DFT results

Compound & Symmetry & System & Method & Remark & Result \\
\hline
Cu & No. 225 & self-supporting film (orientation (100), thickness 1.07 nm), thickness: 6 atomic layers, top-side adsorbate: ordered F at 7.8 atoms/nm², temperature: 300 K, transport direction: [001] & DFT-r2SCAN & not checked against measurements & ballistic conductance per width 7.82 G₀/nm; ballistic conductance per cross-sectional area 0.565 ×10¹⁵ S/m²; ratio to the bulk's ballistic conductance per area 0.510; ratio to the bulk's conductivity (at the same constant relaxation time) 0.376; ratio to the clean film's ballistic conductance (along the same crystal direction) 0.556 \\
bare CoSi2(111), ending in a Si-Co-Si trilayer & - & surface Co atom (bonded to 7 Si, and to Hf of the adsorbate; 0.6 Å below the adsorbate-free surface's top heavy atom; one of 3 alike) beside intact adsorbed Hf(NMe2)4, coverage 0.91 per nm² & RPBE ΔSCF on r2SCAN+rVV10 geometries & its lab check passed, but had no case like this & core-level Co 2p3/2 binding-energy shift (relative to the substrate's own line) -0.16 eV \\
a-SiO$_{2}$ with 4.1 F atoms/nm² & - & etch step (*O)2SiF2 + CF3(g) → (*O)SiF2(CF3) + *O• (CF3• breaking the Si-O back bond, from the Si side), 1.45 nm² cell, site where one silicon atom initially has bonds of 1.56 and 1.58 Å to fluorine and 1.60 and 1.61 Å to oxygen and loses the 1.61 Å bond & transition-state theory on r2SCAN+rVV10 & this method missed its lab check on barriers; a lower path may exist; one patch of a glass that a learned potential made; one site of one small amorphous model; semilocal DFT tends to lower or remove radicals' barriers; the surface is metastable, as it has a lower form & log10 of the rate of crossing the barrier in s⁻¹ (from the gas at 1 Torr, per free site, 25 °C) -41.5; log10 of the rate of crossing the barrier in s⁻¹ (from the gas at 1 Torr, per free site, 250 °C) -23.0; log10 of the rate of crossing the barrier in s⁻¹ (from the gas at 1 Torr, per free site, 600 °C) -12.9; log10 of the rate constant of crossing the barrier in s⁻¹ (from the adsorbed state, 25 °C) -33.2; log10 of the rate constant of crossing the barrier in s⁻¹ (from the adsorbed state, 250 °C) -13.8 \\
rutile MgF$_{2}$ & No. 136 & P$_{\mathrm{F}}$ center & DFT-HSE06 & - & distance from the P atom to its nearest neighbour, F (charge +4) 1.58 Å; displacement of the P atom from the lattice site (charge +4) 1.51 Å; distance from the P atom to its nearest neighbour, F (charge +3) 1.62 Å; displacement of the P atom from the lattice site (charge +3) 1.48 Å; distance from the P atom to its nearest neighbour, F (charge +2) 1.69 Å; displacement of the P atom from the lattice site (charge +2) 1.34 Å \\
wurtzite ZnO & P63mc & Al on Zn's site next to a vacancy of Zn, charge +1, spin 1, about Cs symmetry, nucleus: O with 3 Zn at 1.89 to 1.91 Å, 3.47 Å from the atom with the most spin & DFT-HSE06 & - & net p spin on the atom (in its PAW sphere) 0.043 electrons \\
thermal ALD cycle MoO$_{2}$Cl$_{2}$ → purge → SiH$_{4}$ → purge → H$_{2}$ → purge for MoSi$_{2}$ on Si-terminated MoSi$_{2}$(112) of the tetragonal phase & - & doses: 10 Pa for 2 s then 100 Pa for 10 s then 100 Pa for 10 s, with 5 s purges & a mean-field microkinetic model on rev-vdW-DF2 (worse than guessing on published processes) & this model missed its lab check; some by-products' volatility is assumed; saturation is unsure, as dense layers rebuild the surface; no growth of MoSi2, with solid SiO2 favoured; that may be false, as this functional puts deposition too far uphill; not yet steady & net Mo growth per cycle (100 °C) 0.00 atoms/nm²; net Si growth per cycle (100 °C) 0.016 atoms/nm²; net Mo growth per cycle (200 °C) 0.0068 atoms/nm²; net Si growth per cycle (200 °C) 0.014 atoms/nm² \\
Mn at the Mo(110)/α-quartz SiO$_{2}$(0001) coincidence interface with O-terminated SiO$_{2}$ & - & substituting at the most open Mo lattice site, areal density one solute per 1.19 nm², 17:6 cell matching, rotation angle 4.7°, SiO$_{2}$ in-plane strains of -0.9% and -4.3% & DFT-r2SCAN & not checked against measurements; an idealized interface, with no sites tried inside the SiO2; the partner has distorted & segregation energy from a substitutional site in bulk Mo (negative if bound) 0.06 eV \\
Ru & No. 194 & vacancy-mediated Cu diffusion, on the Ru sublattice, in a pair with one Ru vacancy & RPBE on r2SCAN geometries & not checked against measurements & migration barrier (in all three dimensions) 1.95 eV; top of the highest hop in which the guest moves (above the lowest guest-vacancy pair) 1.18 eV; solute-vacancy binding energy (positive if they attract) 0.23 eV \\
AlH(CH$_{3}$)$_{2}$F* -> AlH(CH$_{3}$)$_{2}$* + F* on γ-TiAl(110) with Al termination & - & - & RPBE//rev-vdW-DF2 & - & activation barrier from the adsorbed reactant 0.70 eV \\
TiSi$_{2}$ & No. 180 & shear displacement of 1/3[2$\bar{1}$$\bar{1}$0] across the (01$\bar{1}$0) slip plane, interplanar spacing 0.66 Å at the slip plane & LDA on r2SCAN geometries & not checked against measurements & unstable stacking fault energy (also relaxed sideways) 2139 mJ/m² \\
gas-phase dissociative ionization e⁻ + EtCp → C7H8⁺ (SMILES CCC1=CC=C[C]1) + H + 2 e⁻ & - & parent molecule: ethylcyclopentadienyl radical & ωB97M-V//ωB97X-D3(BJ) & not checked against measurements; a ground state's spin is unsure & thermochemical threshold energy at 0 K 12.95 eV \\
ZrAl & Cmcm & Al on Zr's site paired with one Zr vacancy & DFT-PBEsol & not checked against measurements; its lowest form is Al vacancy plus 2 × Al on Zr's site & binding energy (positive if they attract) (Al vacancy and 2 × Al on Zr's site) 0.84 eV \\
HfO$_{2}$/Si(001) interface with a nearby oxygen vacancy & - & 2.6 Å inside the a-HfO$_{2}$ layer, measured from interface 2 at the lower Si (001) face, site with 3 Hf neighbours & TASK & one site in one model; one charge is only metastable; the glass itself may hold the carrier; the same calculation in HSE06 missed its lab check & transition level above valence band of Si (+1/0) 1.56 eV \\
perovskite polymorph of SrHfO$_{3}$ & - & orthorhombic Pnma film, (110) epitaxy, isotropic in-plane strain -2%, pseudocubic axes b ≥ a & DFT-PBEsol & the same calculation in r2SCAN+rVV10 missed its lab check; r2SCAN+rVV10 missed a lab check of how strain shifts anatase's soft mode & soft-mode frequency along a 173 cm-1; soft-mode frequency along b 173 cm-1; soft-mode frequency along c 138 cm-1; soft-mode share of the ionic permittivity along a 0.17; soft-mode share of the ionic permittivity along b 0.17; soft-mode share of the ionic permittivity along c 0.18 \\
3C-SiC & - & diffusion of interstitial He, path: the lowest for long-range travel, charge 0 & DFT-r2SCAN & not checked against measurements & migration barrier at a hydrostatic volume change of -1.5% 1.603 eV; migration barrier at a hydrostatic volume change of +1.5% 1.525 eV; migration barrier at -2% biaxial strain in the (001) plane in the most favourable orientation 1.622 eV; migration barrier at +2% biaxial strain in the (001) plane in the most favourable orientation 1.482 eV; migration barrier at -1% strain under uniaxial stress along [110] in the most favourable orientation 1.539 eV; migration barrier at +1% strain under uniaxial stress along [110] in the most favourable orientation 1.503 eV \\
a-InGaZnO (In:Ga:Zn = 4:2:3) & - & Zn atom (bonded to 5 O at 1.94 to 2.20 Å), melt-quench model no. 5, without defects & LAK on r2SCAN geometries & such values missed their lab check; a learned potential made the glass & quadrupole coupling C_Q of ⁶⁷Zn -21.5 MHz \\
MoPt$_{2}$ & No. 71 & - & RPBE & not checked against measurements; the lattice has imaginary phonons at 295 K in one or more functionals & ballistic conductance per area (across the (001) plane) 0.601 ×10¹⁵ S/m²; ballistic conductance per area (across the (100) plane) 1.20 ×10¹⁵ S/m²; ballistic conductance per area (across the (010) plane) 0.748 ×10¹⁵ S/m²; ballistic conductance per area (across the (110) plane) 1.06 ×10¹⁵ S/m²; ballistic conductance per area (across the (101) plane) 1.16 ×10¹⁵ S/m²; ballistic conductance per area (across the (011) plane) 0.720 ×10¹⁵ S/m² \\
Al-Ta co-doped m-ZrO$_{2}$ (P21/c), 6.25 cat% Al and 6.25 cat% Ta & - & fully relaxed, single Zr$_{28}$Al$_{2}$Ta$_{2}$O$_{64}$ SQS & DFT-HSE06 & - & mean static permittivity (at fixed strain) 19.5; lowest principal static permittivity (at fixed strain) 16.5; middle principal static permittivity (at fixed strain) 20.2; highest principal static permittivity (at fixed strain) 21.9 \\
amorphous InGaZnO$_{4}$ quenched at 270 K/ps & - & Ga atom (bonded to 4 O; 2.93 Å from the defect) at interstitial H (charge -1; as H on metal; nearest metals Zn at 1.7 Å, In at 1.9 Å, Ga at 2.9 Å, In at 3.1 Å and Ga at 3.5 Å) & DFT-r2SCAN & such values missed their lab check; a learned potential made the glass; usually not the lowest form at this charge; includes a lasting rearrangement of the glass & quadrupole coupling C_Q of ⁷¹Ga 17.1 MHz; field-gradient asymmetry η 0.68 \\
clean GaAs(001) with α-type c(4×4) reconstruction & - & reaction Al(CH3)3(g) → Al(CH3)2* + CH3* (dissociative adsorption; Al(CH3)2 goes to the As atom and CH3 to the Ga atom) at the two atoms of one dimer (bare Ga and bare As), the block's central dimer, A$_{cell}$ = 1.28 nm² & r2SCAN+rVV10 & not checked against measurements & adsorption energy before reaction (negative if bound) -0.97 eV; reaction energy (from the separated reactants to the product) -1.26 eV \\
the gas-phase dissociative electron attachment e⁻ + SiMe3(nBu) → SiMe3 + nBu⁻ & - & - & PBE0-D3(BJ)//ωB97X-D3(BJ) & not checked against measurements & thermochemical threshold energy at 0 K 3.79 eV \\
Pb-doped tetragonal (P42/nmc) ZrO$_{2}$ with Pb on 6.25% of cation sites and compensating vacancies on 3.12% of O sites & - & fully relaxed, single Zr$_{30}$Pb$_{2}$O$_{62}$ SQS & r2SCAN+rVV10 & not checked against measurements & shortest edge of the pseudocubic cell 5.115 Å; middle edge of the pseudocubic cell 5.158 Å; longest edge of the pseudocubic cell 5.159 Å \\
hydrogen-covered 2×1 silicon (001) surface & - & band of the twist of GeH2 bonded to two Si (mixed with the wag of GeH2 bonded to two Si; one mode per cell) at the reacting site before the step H* + H* → H2(g) (with one atom from each of two neighbouring top atoms that aren't dimerised (SiH-H and GeH-H); each site atom also has an outer H), cell covering 2.4 square nanometres & r2SCAN+rVV10 & - & share of the named motion in the band 76 % \\
Zn-substituted GaN (P63mc, Ga-site dopant fraction 2.08%, dopant density 9.2×10²⁰ cm⁻³) & - & neutral dopants on a regular lattice, r2SCAN cell of the dopant-free crystal, SOC off & LAK on r2SCAN geometries & not checked against measurements & Fermi level below the valence band edge (undoped host with as many holes in rigid bands) 0.133 eV; density of states at the Fermi level (undoped host with as many holes in rigid bands) 1.1e+22 per eV per cm³ \\
Ge(110) covered with hydrogen except at the reacting site & - & band of the antisymmetric Si-H stretch of SiH3 bonded to Ge (2 modes per cell) at the reacting site after the step SiH4(g) → SiH3* + H* (at two bonded surface atoms (bare Ge and bare Ge)), cell covering 1.4 square nanometres & DFT-PBEsol & the product may have lower forms & mean length of the stretching bonds 1.499 Å \\
amorphous Si$_{2}$N$_{2}$O with surface coverages of 1.7 nm⁻² for NH$_{2}$, 3.4 nm⁻² for OH and 3.4 nm⁻² for NH & - & HfCl4 adsorbed on a full inhibitor layer of (dimethylamino)trimethylsilane (bound by SiMe3(NMe2) + H* → SiC3H9* + C2H7N; 2.5 per nm²), less one molecule per cell,, cell footprint 1.18 nm² & optB88-vdW//r2SCAN+rVV10 & not checked against measurements; one patch of a glass that a learned potential made; the slab has a lower form & molecular adsorption energy (negative if bound) -1.10 eV \\
a-InGaZnO (In:Ga:Zn = 10:1:1) & - & In atom (neighbours O at 2.06, 2.09, 2.12, 2.15 and 2.17 Å; nearest metal In at 3.23 Å; 3.88 Å from the defect) at interstitial H (charge +1; as a hydroxyl; nearest metals Ga at 2.4 Å, In at 2.6 Å, In at 2.9 Å, In at 3.1 Å and In at 3.3 Å) & HSE06 ΔSCF on r2SCAN geometries & not checked against measurements; a learned potential made the glass; includes a lasting rearrangement of the glass; without the cell's charged background, about 0.2 eV higher per unit of positive charge & core-level In 3d binding-energy shift (relative to its element's mean in the defect-free film) 0.18 eV \\
the reaction C2H5* → C2H4* + H* on N-terminated ε-TaN(10-11) & - & - & optB88-vdW//rev-vdW-DF2 & not checked against measurements & reaction energy (each species adsorbed separately) -0.80 eV \\
Sn on Ga's site with added H near the interface of amorphous SiO2 on amorphous InGaZnO4 & - & 0.2 Å into the amorphous InGaZnO4 from interface 1 & DFT-HSE06 & one site in one model; one charge is only metastable; the glass itself may hold the carrier; this method missed its lab check & transition level above valence band of amorphous InGaZnO4 (+2/0) 3.24 eV \\
the transition state of the gas-phase protolysis WOF4 + HCl → WOClF3 + HF & - & singlet path & ωB97X-D3(BJ) & - & W-F distance (breaking bond) 2.11 Å; W-F Mayer bond order (breaking bond) 0.48; H-Cl distance (breaking bond) 1.63 Å; H-Cl Mayer bond order (breaking bond) 0.42; W-Cl distance (forming bond) 2.59 Å; W-Cl Mayer bond order (forming bond) 0.55 \\
a-Ga-Zn-O (cation ratio Ga:Zn = 1:2) & - & Ga atom (bonded to 4 O; 3.90 Å from the defect) at interstitial H (charge +1; as a hydroxyl; nearest metals Zn at 2.5 Å, Zn at 2.5 Å, Zn at 2.5 Å, Zn at 2.9 Å and Ga at 2.9 Å) & LAK on r2SCAN geometries & such values missed their lab check; a learned potential made the glass; the sign means little, as η is near 1 & quadrupole coupling C_Q of ⁷¹Ga 16.1 MHz \\
a-In-Zn-O (cation ratio In:Zn = 1:1) & - & O atom (bonded to 2 In and 2 Zn; 3.76 Å from the defect) at an O vacancy (charge 0; the missing O was bonded to 1 In and 3 Zn; nearest metals In at 1.5 Å, Zn at 1.7 Å, Zn at 2.4 Å, Zn at 2.4 Å and In at 3.4 Å) & DFT-r2SCAN & such values missed their lab check; a learned potential made the glass & quadrupole coupling C_Q of ¹⁷O 3.36 MHz; field-gradient asymmetry η 0.64 \\